r2SCAN+rVV10 run on LuScSbAs in R3m finished: density = 7.27 g/cm³, energy above competing phases = 27 meV/atom, cohesive energy = 5.06 eV/atom, states at Fermi level = 0.13 per eV per atom
r²SCAN run on α-SrTa2O6, (201) face finished: ionization energy = 6.00 eV
DD-RSH-CAM with spin-orbit coupling run on Sb2S5 in Ama2, No. 40 finished: calculated excess of the least direct gap over the band gap by DD-RSH-CAM = 0.09 eV
r²SCAN run on lithium scandium zirconium nitride LiSc5Zr3N9 in Imm2, No. 44 finished: calculated band gap = 0.00 eV